r2SCANh gives CsAgMnF6 in Imma a magnetic moment per atom of 0.3 Bohr magnetons per atom. r2SCAN+rVV10 gives Y4NiMn3O12 in P-1 a maximum local moment m_max of 3.27 μ_B, a magnetic polarization J of 0.70 T, a magnitude of the spin polarization at the Fermi level of 100 % and a ferromagnetic stabilization energy relative to the lowest competing magnetic order of 7 meV per magnetic atom. DFT (r2SCAN) gives CuZn2AlSe4 in I-42m a high-frequency dielectric constant ε∞ (r2SCAN) of 6.70. DFT (r2SCAN) predicts that Nb3WO8 in P1 has a magnetic moment per atom of 0.0 Bohr magnetons per atom.